Calculated properties

Calculations on B interstitial at the Lomer dislocation in C (carbon) in #227 (Burgers vector 1/2⟨110⟩, line along ⟨110⟩, glide plane (001), core structure: 5/7 ring, one defect per 10.1 Å of line) with HSE06 on r2SCAN geometries (remark: not checked against measurements; the crystal between the cell's cores is strongly sheared) yield a transition level above the bulk valence band (0/-1, in the bulk) of 2.49 eV and a transition level above the bulk valence band (-1/-2, in the bulk) of 5.09 eV.

Calculations on a Ta-on-Hf substitution in HfZrO4 (hafnium zirconate) in #7 (total magnetization (μB): 0 for q = +1, 1 for q = 0) with DD-r2SCAN (remark: the host also self-traps holes; such values missed their lab check) yield a vertical emission energy if radiative (hole capture at charge 0) of 4.01 eV and a vertical photoionization energy (hole release from charge +1) of 5.89 eV.

Calculations on a surface Al atom (bonded to 4 O and F, and to F of the adsorbate; 3.2 Å below the adsorbate-free surface's top heavy atom) beside reacted F2 (split into 2 × F (on Al)) on F-terminated amorphous Al2O3 (7.2 F nm⁻²) (adsorbed at an areal density of 0.90/nm²) with PBEsol ΔSCF on r2SCAN+rVV10 geometries (remark: its lab check passed, but had no case like this; one small patch, and a learned potential made the glass; the surface is metastable, as it has a lower form; its calibration, in a metal, may not carry over; other products may be lower) yield a core-level Al 2p3/2 binding energy (from the vacuum level of the adsorbate-free surface, calibrated to one measured line) of 80.66 eV.

With ωB97X-D3(BJ), we obtain for the reactant complex of the gas-phase abstraction Ni(dmap)2 + CH3 → Ni(CH3N(CH3)CHCH(CH3)O)(dmap) + CH4 (doublet; dmap: 1-dimethylamino-2-propoxide) a C-H distance (bond that the reaction breaks) of 1.10 Å, a C-H Mayer bond order (bond that the reaction breaks) of 0.90, a C-H distance (bond that the reaction forms) of 3.24 Å and a C-H Mayer bond order (bond that the reaction forms) of 0.00.

With hybrid DFT (HSE06), we obtain for a Rh-on-In substitution in c-diindium trioxide (charge +2, spin 1, on the In site with 6 O at a mean 2.18 Å, about Ci symmetry, nucleus: In with 6 O at 2.10 to 2.45 Å, 3.39 Å from the atom with the most spin, mean of 2 alike) a quadrupole coupling eQVzz/h of ¹¹⁵In of 248 MHz, a field-gradient asymmetry η of 0.57, a net spin on the atom (in its Voronoi cell) of 0.005 electrons, a net p spin on the atom (in its PAW sphere) of 0.003 electrons and a net d spin on the atom (in its PAW sphere) of 0.003 electrons.

With harmonic transition-state theory on RPBE//rev-vdW-DF2, we obtain for the elementary step Ir(acac)(CO)2* → Ir(CO)2* + acac* on Ir(111) predosed with O to 5.0 per nm² (1.61 nm² cell, acac: acetylacetonate) (remark: only an estimate, as no saddle converged; may be too fast, as any rise to the separated fragments isn't counted) a log10 of the forward rate constant in s⁻¹ (200 °C) of 1.2, a log10 of the forward rate constant in s⁻¹ (300 °C) of 3.3, a log10 of the forward rate constant in s⁻¹ (400 °C) of 4.8 and a log10 of the reaction probability per collision from the gas (300 °C, if the layer doesn't block it) of -13.1.

With r2SCAN+rVV10 with HSE06 band edges, we obtain for a vanadium-on-Mg substitution in magnesium zinc selenide (MgZnSe2) in #115 (chemically ordered alloy) (remark: a charge may not be stable; this method missed its lab check) a highest stable charge of 2 e.

Calculations on the cleavage of the Si-H bond in SiH(OH)2-H by aqueous F⁻ (associative pathway, 3 additional explicit waters, etchant concentration 1 mol/L) with ωB97M-V/SMD//B3LYP-D4 (remark: this method missed its lab check) yield a gas-phase electronic part of the Gibbs energy barrier at 25 °C of -63.3 kJ/mol, a continuum solvation part of the Gibbs energy barrier at 25 °C of 73.0 kJ/mol, a zero-point part of the Gibbs energy barrier at 25 °C of 6.0 kJ/mol, a thermal enthalpy part of the Gibbs energy barrier at 25 °C of -7.3 kJ/mol and an entropic (-TΔS) part of the Gibbs energy barrier at 25 °C of 65.6 kJ/mol.

Calculations on a B antisite on the N site neighboring the H interstitial in h-boron nitride in #194 (at the measured lattice, charge +1, atom: N with 3 B at 1.40 to 1.48 Å, 2.2 Å from the defect) with PBEsol ΔSCF on r2SCAN geometries (remark: such values missed their lab check) yield a core-level N 1s binding-energy shift (relative to the perfect crystal) of 1.23 eV.

With ωB97M-V/SMD//B3LYP-D4, we obtain for the aqueous cleavage of the B-O bond of B(OH)F-OSi(OH)3 (a cluster model of borosilicate glass) by HF with H3O⁺ (3 further explicit waters, etchant at 1 mol/L, its parts already together, associative path) (remark: this method missed its lab check; rough, as its top isn't a saddle) a gas-phase electronic part of the Gibbs energy barrier at 25 °C of 29.7 kJ/mol, a continuum solvation part of the Gibbs energy barrier at 25 °C of 10.4 kJ/mol, a zero-point part of the Gibbs energy barrier at 25 °C of 0.0 kJ/mol, a thermal enthalpy part of the Gibbs energy barrier at 25 °C of -1.9 kJ/mol and an entropic (-TΔS) part of the Gibbs energy barrier at 25 °C of 4.6 kJ/mol.

Calculations on a F-on-O substitution neighboring a Mg-on-Hf substitution in ferroelectric orthorhombic hafnium(IV) oxide (charge 0, spin 1/2, on the O site with 3 Hf at a mean 2.10 Å, about C1 symmetry, nucleus: Mg with 6 O at 2.08 to 2.30 Å and 1 F at 2.33 Å, part of the defect, 2.1 Å from the atom with the most spin) with hybrid DFT (HSE06) (remark: this charge is never the stable one; the electron may be partly the host's own) yield a quadrupole coupling eQVzz/h of ²⁵Mg of 8.81 MHz, a field-gradient asymmetry η of 0.23, a net spin on the atom (in its Voronoi cell) of -0.005 electrons, a net s spin on the atom (in its PAW sphere) of -0.001 electrons and a net p spin on the atom (in its PAW sphere) of -0.001 electrons.

With DFT (r2SCAN), we obtain for a Zn atom (bonded to 4 O; 2.34 Å from the defect) at interstitial H (charge -1; as a hydroxyl; nearest metals In at 2.3 Å, Zn at 2.3 Å, Zn at 2.6 Å, In at 2.7 Å and In at 2.8 Å) in a-InGaZnO (In:Ga:Zn = 3:1:1) (remark: not checked against measurements; a learned potential made the glass; it may ionize in a larger cell; metals trap two of the electrons, and in HSE06 such forms are almost never as stable as charge +1; without the cell's charged background, about 0.2 eV higher per unit of positive charge; with the core hole its sign may differ) an initial-state Zn 1s binding-energy shift (relative to its element's mean in the defect-free film) of 0.34 eV and an initial-state Zn 1s binding-energy shift (relative to the same atom without the defect) of 0.23 eV.

With HSE06 (partly with r2SCAN force constants) + T-matrix and Boltzmann transport, we obtain for the Ta interstitial in c-elemental silicon (net charge: +2, unpaired electrons: 3, free-carrier scattering omitted) (remark: the same calculation in r2SCAN missed its lab check on dopants that give free carriers; leaves out scattering by the defect's spin or reorientation) a threshold defect concentration (lowering the lattice thermal conductivity at 300 K by 10%) of 1.6e+18 cm⁻³ and a threshold defect concentration (lowering the lattice thermal conductivity at 300 K by 50%) of 2.8e+19 cm⁻³.

With r2SCAN on r2SCAN+rVV10 geometries, we obtain for intact adsorbed TaF5 on bare NiSi (010) substrate (Pnma axes, b < a, c) (adsorbed at an areal density of 0.89/nm²) (remark: the thin slab distorts; the surface is metastable, as it has a lower form; partly dissociated, with a bond stretched by over 18%; at best metastable, as a reacted form is lower) a work function with the adsorbate of 5.20 eV.

Calculations on the reaction Ru(cymene)(chd)* + O* → Ru(cyclo[CH2CHCHCHCHCH])(cymene)* + OH* on Ru(10-15) precovered with 5.9 O per nm² (1.69 nm² cell, chd: 1,3-cyclohexadiene, cymene: p-cymene) with optB88-vdW//rev-vdW-DF2 (remark: the same calculation in rev-vdW-DF2 missed its lab check on clean surfaces' barriers; the layer rearranges into a higher form than its reference, and a lower one may exist; an adsorbate's ring lies on the surface, and has nearly left its metal; an adsorbed state may be short-lived; it may split as it lands; the barrier may be far too high, as the path may not begin at the reactant's lowest pose; the search may have missed a lower arrangement of the layer) yield an activation barrier from the separately adsorbed reactants of 1.59 eV.

Calculations on a Sc-on-Al substitution neighboring an Al-site vacancy in wurtzite aluminium nitride in #186 (charge -3, atom: N with 3 Al at 1.78 to 1.80 Å, 2.1 Å from the defect) with PBEsol ΔSCF on r2SCAN geometries (remark: such values missed their lab check) yield a core-level N 1s binding-energy shift (relative to the perfect crystal) of -2.87 eV.

With r2SCAN on PBEsol geometries, we obtain for the amorphous phase of Ti45Si30C25 (melt-quench model) (remark: some light atoms bonded to each other; a learned potential made the glass) a rough share of the projected density of states at the Fermi level (on Ti) of 89 %, a rough share of the projected density of states at the Fermi level (on Si) of 6 % and a rough share of the projected density of states at the Fermi level (on C) of 5 %.

Calculations on vacancy-mediated Si diffusion in Au (gold) in #225 (Au-site substitutional–vacancy pair, vacancy also on the Au site) with PBEsol on r2SCAN geometries (remark: not checked against measurements; the host rearranges differently round the pair and the lone vacancy) yield a solute-vacancy binding energy (positive if they attract) of -0.05 eV.

With rev-vdW-DF2, we obtain for AlH3(N(CH3)3) adsorbed on Al-terminated Al3Ta(110) precovered with 15.1 F per nm² (1.4 nm² of surface per periodic cell) (remark: the surface itself rearranges; the layer rearranges into a lower form than its reference; an adsorbed state may be short-lived; the layer has a lower arrangement that the search missed; the search may have missed a lower arrangement of the layer; may include a further rebuilding of the surface) a net Bader charge on the adsorbate of 0.18 e, a work function change on adsorption of -1.48 eV and a highest harmonic wavenumber of the adsorbate of 3120 cm-1.

Calculations on an O atom (bonded to 2 Hf at 1.94 to 1.96 Å with an angle of 136°; 2.5 Å from the defect's centre; 7.0 Å into the amorphous HfO2 from the other interface) at an O vacancy (charge +2; 6.6 Å into the amorphous HfO2 from the interface) in a stack of HfO2 on Si(001) with PBEsol ΔSCF on HSE06 geometries (remark: atoms' shifts narrowly missed their lab check; one small model of the interface) yield a core-level O 1s binding-energy shift (relative to the same atom without the defect) of 0.20 eV, an initial-state part of the O 1s shift (relative to the same atom without the defect) of 0.23 eV and a final-state (screening) part of the O 1s shift (relative to the same atom without the defect) of -0.03 eV.

Calculations on a Ca-on-Y substitution neighboring a Ge-on-Y substitution in cubic yttrium sesquioxide (charge +2, spin 1, on the Y site with 6 O at a mean 2.28 Å and the Y site with 6 O at a mean 2.28 Å, about C1 symmetry, nucleus: O with 4 Y at 2.21 to 2.37 Å, 6.49 Å from the atom with the most spin) with r2SCAN on HSE06 geometries (remark: in a test radical the isotropic part was over 25% off the all-electron value) yield an isotropic ¹⁷O hyperfine coupling a of -11.1 MHz and an axial ¹⁷O hyperfine coupling b (A∥ = a + 2b) of -9.96 MHz.

Calculations on an O atom (bonded to 1 In and 2 Ga; 3.14 Å from the defect) at an O vacancy holding two H (charge 0; as two H on metals; the missing O was bonded to 2 In and 1 Ga; nearest metals Ga at 1.9 Å, Ga at 2.7 Å, In at 2.9 Å, Ga at 3.2 Å and In at 3.3 Å) in amorphous InGaO_x (In/Ga = 1/2) with HSE06 on r2SCAN geometries (remark: such values missed their lab check; a learned potential made the glass; the sign means little, as η is near 1) yield a quadrupole coupling C_Q of ¹⁷O of 3.94 MHz.

Calculations on the gas-phase dissociative ionization e⁻ + FeCpMe(CO)2 → FeCpMe(CO)⁺ + CO + 2 e⁻ with B2GP-PLYP-D3(BJ)//ωB97X-D3(BJ) (remark: not checked against measurements; a ground state's spin is unsure; spin-contaminated) yield a thermochemical threshold energy at 0 K of 9.64 eV.

Calculations on an ordered monolayer of the thiol C11H25NS (R-SH → RS* + ½ H2, R = 11-aminoundecyl) on pristine Co(0001) (molecules packed at 4.76 per nm², 1 to a cell) with rev-vdW-DF2 (remark: this kind of calculation missed its lab check; such changes were mostly too negative) yield a change in work function on coating of -1.85 eV.

With ωB97M-V/SMD//B3LYP-D4, we obtain for the aqueous cleavage of the Si-O bond of Si(NH2)(OH)2-OSiH3 (a cluster model of silicon oxynitride) by HO2⁻ (keeping its O-O bond) (3 additional explicit water molecules, 1 M etchant, associative pathway, not the lowest path found) (remark: this method missed its lab check) a Gibbs energy barrier at 25 °C (largest rise from the reactants or any minimum reached first) of 52.0 kJ/mol.

Calculations on a Se antisite on the Zn site in zinc-blende ZnSe in #216 (charge 0, atom: Se with 3 Zn at 2.37 to 2.38 Å, 3.3 Å from the defect) with PBEsol ΔSCF on r2SCAN geometries (remark: such values missed their lab check, which had only other elements) yield a core-level Se 3d binding-energy shift (relative to the perfect crystal) of -0.78 eV.

With HSE06 on r2SCAN+rVV10 geometries, we obtain for rocksalt-structured AlN with substitutional Fe at a cation fraction of 4.17% (no applied stress, one SQS realization with cell contents Al46Fe2N48) (remark: the same calculation in r2SCAN+rVV10 missed its lab check) an energy relative to the wurtzite phase of 295.7 meV per formula unit.

Calculations on a Li-on-Mg substitution neighboring a Na-on-Mg substitution in B1 magnesium monoxide (charge 0, spin 1, about C2v symmetry, nucleus: Mg with 6 O at 2.03 to 2.13 Å, 2.03 Å from the atom with the most spin, mean of 2 alike) with PBEsol on HSE06 geometries (remark: HSE06, which gave the structure, may spread the hole too far) yield a quadrupole coupling eQVzz/h of ²⁵Mg of -4.47 MHz and a net spin on the atom (in its Voronoi cell) of -0.002 electrons.

With hybrid DFT (HSE06), we obtain for Ga on Ge's site next to Si on Ge's site in rutile GeO2 in P42/mnm (charge +1, spin 1, about Cs symmetry, nucleus: Si with 6 O at 1.73 to 1.85 Å, part of the defect, 4.62 Å from the atom with the most spin) a net spin on the atom (in its Voronoi cell) of -0.011 electrons, a net s spin on the atom (in its PAW sphere) of -0.002 electrons, a net p spin on the atom (in its PAW sphere) of -0.006 electrons and a net d spin on the atom (in its PAW sphere) of -0.003 electrons.

Calculations on polar orthorhombic (Pca21) Hf0.5Zr0.5O2 with Gd on 6.25% of the cation sites and compensating vacancies on 1.56% of the O sites (clamped to the polar phase's (001) plane at +2% biaxial strain, in its own lowest orientation, one quasi-random Hf15Zr15Gd2O63 cell) with DFT (LDA) (remark: not checked against measurements) yield an energy relative to the polar Pca21 film of -13.3 meV per formula unit.

Calculations on a Cu-on-Al substitution in gallium aluminum antimonide (GaAlSb2) in #115 (chemically ordered alloy) with r2SCAN+rVV10 (remark: this charge state isn't settled) yield a Bader charge of the Cu atom (defect charge 0) of -0.01 e.

Calculations on Ga-doped, O-deficient tetragonal ZrO2 (P42/nmc) with Ga on 6.25% of cation sites and compensating vacancies on 1.56% of O sites (in-plane cell vectors of the polar phase's (111) plane scaled by -2% biaxial strain, own orientation of lowest energy, one special quasi-random Zr30Ga2O63 cell) with DFT (r2SCAN) (remark: the same calculation in r2SCAN+rVV10 missed its lab check; the tetragonal cell has distorted in this method) yield an energy relative to the antipolar Pbca film of -32.3 meV per formula unit.